Within PBEsol+DMFT, Mn<sub>2</sub>Ni<sub>2</sub>PdCu (I4/mmm) (I4/mmm atomic arrangement with 56% mixed pairs) is found to have a maximum PM-phase persistent d-shell moment of 3.764 Bohr magnetons and a highest instantaneous on-site magnetic moment of the d electrons of 3.877 Bohr magnetons.
Mn<sub>5</sub>Co<sub>6</sub>Ga (Cmmm) was studied in PBEsol+DMFT, where its maximum PM-phase persistent d-shell moment equals 3.224 Bohr magnetons and its highest instantaneous on-site magnetic moment of the d electrons equals 3.453 Bohr magnetons.
MnPd3Ni4 (I4/mmm) was studied in PBEsol+DMFT, where its maximum PM-phase persistent d-shell moment equals 3.808 Bohr magnetons and its highest instantaneous on-site magnetic moment of the d electrons equals 3.920 Bohr magnetons.
CrCu<sub>3</sub> (Pm-3m) was studied in PBEsol+DMFT (remark: not the ground state), where its maximum PM-phase persistent d-shell moment equals 4.205 Bohr magnetons and its highest instantaneous on-site magnetic moment of the d electrons equals 4.304 Bohr magnetons.
Ni<sub>8</sub>As<sub>2</sub>P (C2/m) was studied in PBEsol+DMFT, where its maximum PM-phase persistent d-shell moment equals 0.070 Bohr magnetons, its highest instantaneous on-site magnetic moment of the d electrons equals 0.990 Bohr magnetons and its quasiparticle mass enhancement equals 1.381.
Co2Mn (I4/mcm) was studied in PBEsol+DMFT, where its maximum PM-phase persistent d-shell moment equals 0.651 Bohr magnetons, its highest instantaneous on-site magnetic moment of the d electrons equals 2.082 Bohr magnetons and its quasiparticle mass enhancement equals 2.046.
Pb<sub>2</sub>Cr<sub>3</sub>As<sub>2</sub>O<sub>2</sub> (I-4m2) ((001) plane strained biaxially by -2%) was studied in PBEsol+DMFT, where its maximum PM-phase persistent d-shell moment equals 3.693 Bohr magnetons and its highest instantaneous on-site magnetic moment of the d electrons equals 3.793 Bohr magnetons.
Ba3MnBi2O9 (P-3m1) was studied in PBEsol+DMFT, where its maximum PM-phase persistent d-shell moment equals 3.272 Bohr magnetons and its highest instantaneous on-site magnetic moment of the d electrons equals 3.462 Bohr magnetons.
Within PBEsol+DMFT, TaRh<sub>3</sub>B (Pm-3m) is found to have a maximum PM-phase persistent d-shell moment of 0.075 Bohr magnetons, a highest instantaneous on-site magnetic moment of the d electrons of 1.235 Bohr magnetons and a quasiparticle mass enhancement of 1.058.
Cr<sub>4</sub>Al<sub>3</sub> (I4/mmm) ((001) plane strained biaxially by +1.6%) was studied in PBEsol+DMFT, where its maximum PM-phase persistent d-shell moment equals 0.717 Bohr magnetons, its highest instantaneous on-site magnetic moment of the d electrons equals 2.199 Bohr magnetons and its quasiparticle mass enhancement equals 1.651.
Within PBEsol+DMFT, Co<sub>5</sub>Au (Cmmm) (constrained to the Pd<sub>5</sub>Au lattice) is found to have a maximum PM-phase persistent d-shell moment of 1.888 Bohr magnetons and a highest instantaneous on-site magnetic moment of the d electrons of 1.975 Bohr magnetons.
SrCuSe2 (Cmcm) (+2.4% biaxial strain in the (001) plane, other dimensions held) was studied in PBEsol+DMFT, where its maximum PM-phase persistent d-shell moment equals 0.005 Bohr magnetons, its highest instantaneous on-site magnetic moment of the d electrons equals 0.421 Bohr magnetons and its quasiparticle mass enhancement equals 1.006.